DFT results

Within DFT-PBEsol, Zr randomly substituted for Al in NiAl (#221) (concentration 6% on the aluminum sublattice, 2.8 per 100 sites overall) is found to have a typical spacing from one zirconium atom to the closest other zirconium atom of 4.50 angstrom, a typical nearest-neighbor distance from Zr to Al of 2.90 angstrom, a typical nearest-neighbor distance from Zr to Ni of 2.55 angstrom, a typical spacing from one aluminum atom to the closest other aluminum atom of 2.84 angstrom, a typical nearest-neighbor distance from Al to Ni of 2.46 angstrom and a typical spacing from one nickel atom to the closest other nickel atom of 2.82 angstrom.